First-principles data

LAK on r²SCAN geometries gives an O atom (neighbours Ga at 1.79 Å (which has 3 O), Zn at 2.06 Å (4 O), In at 2.15 Å (6 O); 2.83 Å from the defect) at an O vacancy (charge +1; the missing O was bonded to 1 In, 1 Ga and 2 Zn; nearest metals Ga at 1.7 Å, In at 2.4 Å, Zn at 2.4 Å, Zn at 2.9 Å and Zn at 3.4 Å) in amorphous InGaZnO4 (cooled at 270 K/ps) (remark: not checked against measurements; a learned potential made the glass; the structure isn't a minimum in HSE06; this form is never the stable one in HSE06) an isotropic ¹⁷O hyperfine coupling of -50.2 MHz, a principal ¹⁷O hyperfine value (smallest in size) of -35.4 MHz, a principal ¹⁷O hyperfine value (middle in size) of -36.3 MHz and a principal ¹⁷O hyperfine value (largest in size) of -78.9 MHz.